Computed values

rev-vdW-DF2 gives ordered MoSe0.25Te1.75 (Pm) (+1.5% biaxial strain parallel to (001)) a first-shell Mo bond distance (max.) of 2.755 angstrom and a strain along the (001) plane normal of -0.778 %. DFT-PBE gives Ti4MoCN4 (Imm2) (+2.25% [010] uniaxial strain) a first-shell Mo bond distance (max.) of 2.183 angstrom and a mean ε_trans of -0.388 %. r2SCAN+D3(BJ) predicts that TaMo3S8 (Imm2) (+4.5% biaxial strain parallel to (010)) has a first-shell Mo bond distance (max.) of 2.450 angstrom and a strain along the (010) plane normal of -1.324 %. DFT-PBEsol gives WMo2 (Fmmm) a first-shell Mo bond distance (max.) of 2.720 angstrom. DFT-PBE gives WMoO6 (Pmm2) (+1% biaxial strain in the (010) plane) a first-shell Mo bond distance (max.) of 1.930 angstrom and a strain along the (010) plane normal of -0.352 %. DFT-PBE gives W2MoO9 (Cmmm) (+0.75% biaxial strain in the (001) plane) a first-shell Mo bond distance (max.) of 1.924 angstrom and a strain along the (001) plane normal of -0.088 %. PBE+D3(BJ) gives NbWMo2S8 (Cm) (at 3 GPa) a first-shell Mo bond distance (max.) of 2.404 angstrom and a ΔV/V_0 of -4.545 %. PBE+D3(BJ) gives WMo3Te8 (Pm) (-1.5% biaxial strain in the (001) plane) a first-shell Mo bond distance (max.) of 2.836 angstrom and a strain along the (001) plane normal of 2.055 %. DFT-PBEsol predicts that ordered W0.5Mo0.5 (Ama2) (+3.6% biaxial strain parallel to (010)) has a first-shell Mo bond distance (max.) of 3.183 angstrom and a strain along the (010) plane normal of -3.180 %. DFT-PBEsol predicts that NbMoAs2 (Pmm2) (+2% biaxial strain parallel to (010)) has a first-shell Mo bond distance (max.) of 2.568 angstrom and a strain along the (010) plane normal of -1.580 %. PBE+D3(BJ) gives ordered W0.5Mo0.5Se2 (P21/m) (-1.2% [100] uniaxial strain) a first-shell Mo bond distance (max.) of 2.783 angstrom and a mean ε_trans of 0.328 %. DFT-PBEsol gives Ti4CrMoN6 (C2/m) (+3.6% [100] uniaxial strain) a first-shell Mo bond distance (max.) of 2.203 angstrom and a mean ε_trans of -1.000 %. PBE+D3(BJ) predicts that ordered W0.5Mo0.5Se0.25Te1.75 (Pm) (+1% biaxial strain parallel to (001)) has a first-shell Mo bond distance (max.) of 2.874 angstrom and a strain along the (001) plane normal of -1.327 %. DFT-PBE gives AlWMo (Imm2) (under 4 GPa pressure) a first-shell Mo bond distance (max.) of 2.881 angstrom and a ΔV/V_0 of -1.778 %. PBE+D3(BJ) predicts that ordered W0.5Mo0.5Se1.75Te0.25 (Pm) (+2% biaxial strain parallel to (001)) has a first-shell Mo bond distance (max.) of 2.550 angstrom and a strain along the (001) plane normal of -0.813 %. rev-vdW-DF2 predicts that ordered W0.5Mo0.5Te2 (C2/m) (-1.6% [001] uniaxial strain) has a first-shell Mo bond distance (max.) of 2.732 angstrom and a mean ε_trans of 0.326 %.